DFT results

compound, space group, theory, result, measured
Co3Fe, C2/m, EAM (force field), shear modulus (Hill average) 51.53 GPa; Young's modulus (Hill average) 139.9 GPa; Poisson's ratio (Hill average) 0.358; longitudinal speed of sound in a polycrystal 5.197 km/s; transverse speed of sound in a polycrystal 2.446 km/s; elastic Debye temperature 366.2 K, -
alpha-Ta, -, EAM (force field), shear modulus (Hill average) 68.18 GPa; Young's modulus (Hill average) 182.9 GPa; elastic constant C11 261.0 GPa; elastic constant C12 158.2 GPa; elastic constant C44 82.34 GPa, "shear modulus 68.6 GPa (bcc), Young's modulus 185.7 GPa (bcc), C11 261 GPa (cubic, single crystal, 298 K, adiabatic), C12 154.46 GPa (cubic, single crystal, 298 K), C44 82 GPa (single crystal, 300 K)"
In4GaAlP6, P3m1, PET-MAD-S 1.6 (machine-learned potential), shear modulus (Hill average) 35.05 GPa; Young's modulus (Hill average) 89.97 GPa; elastic constant C11 118.0 GPa; elastic constant C12 50.86 GPa; elastic constant C13 34.50 GPa; elastic constant C33 148.0 GPa, -
tetragonal MnIrGa₂, "P4/mmm, no. 123", PET-OMat-S (machine-learned potential), shear modulus (Hill average) 50.70 GPa; Young's modulus (Hill average) 134.6 GPa; elastic constant C11 248.4 GPa; elastic constant C12 60.30 GPa; elastic constant C13 109.1 GPa; elastic constant C33 138.8 GPa, -